alpha-AlH$_3$ (-2.4% biaxial strain in the (0001) plane) was studied in r2SCAN, where its m$_e$* equals 0.34 m0. NiAs-type NiTe (space group P6$_3$/mmc) (-1.5% biaxial strain in the (0001) plane, other dimensions held) was studied in SevenNet-l3i5 (machine-learned potential), where its lowest zone-center optical phonon frequency (negative if imaginary) equals 43.84 cm-1. HgMn3Te4 (space group P-3m1) was studied in PBE, where its net spin moment equals 1.37 μ_B/atom. Within LDA, ordered Hf$_{0.5}$Zr$_{0.5}$I$_2$Cl$_2$ (space group P2) (remark: doubtful) is found to have a m$_e$* of 2.22 m0.